Simulation summary

Within harmonic transition-state theory on optB88-vdW//rev-vdW-DF2, the surface reaction RuCl4(ads) + AlH3(ads) → AlH3Cl(ads) + RuCl3(ads) on Al/Ru-terminated RuAl(110) (remark: the same calculation in rev-vdW-DF2 missed its lab check on barriers; only an estimate, as no saddle converged; further bonds break past the saddle) is found to have a log10 of the forward rate coefficient in s⁻¹ per surface site at 200 °C, for unit coverages of the reactants of 2.5, a log10 of the forward rate coefficient in s⁻¹ per surface site at 300 °C, for unit coverages of the reactants of 4.4, a log10 of the forward rate coefficient in s⁻¹ per surface site at 400 °C, for unit coverages of the reactants of 5.7 and a log10 of the site-normalized backward rate constant in s⁻¹ at unit coverages, 300 °C of 10.1.